Computed values

compound	case	theory	remark	C_Q (e²qQ/h) of ¹⁷O [MHz]
amorphous InGaZnO4	O atom (bonded to 2 In, 1 Ga and 1 Zn; 3.60 Å from the defect) at interstitial H (charge -1; as a hydroxyl; nearest metals Zn at 2.2 Å, Ga at 2.2 Å, Ga at 2.6 Å, Zn at 2.8 Å and In at 3.1 Å)	LAK on r²SCAN geometries	such values missed their lab check; a learned potential made the glass; metals trap two of the electrons, and in HSE06 such forms are almost never as stable as charge +1; includes a lasting rearrangement of the glass	2.98